Calculated properties

* PtCu2Al [F-43m]: HSE12s single-crystal elastic constant C44 88.42 GPa, isotropic Poisson ratio (VRH) 0.411